DFT results

According to RPBE//rev-vdW-DF2, the surface reaction CH3NHC_ads → CH3NC_ads + H_ads on single-crystal Mo(110) (remark: not checked against measurements) has a ΔE of reaction with adsorbates at infinite separation of -0.54 eV.

According to r2SCAN+rVV10//rev-vdW-DF2, Ta(NH2)Br_ad + H_ad → Ta(NH2)_ad + HBr_ad on TaN(10-11) (ε phase, N-terminated) (remark: this method puts whole depositions too far uphill) has a ΔE of reaction with adsorbates at infinite separation of 3.09 eV.

At the RPBE//rev-vdW-DF2 level, the surface reaction SiH2F_ads → SiHF_ads + H_ads on tetragonal MoSi2(110) terminated by both Mo and Si atoms (remark: not checked against measurements) shows a ΔE of reaction with adsorbates at infinite separation of 0.00 eV.

According to RPBE//r2SCAN+rVV10, the reaction Hf(OtBu)4 → C16H35HfO4* + H* (by C-H scission; Hf(OtBu)4 = tetrakis(tert-butoxo)hafnium) on bare W(110) surface (lateral cell area: 1.48 nm²) (remark: not checked against measurements) has a reaction energy before product desorption, relative to the separated reactants of 1.35 eV.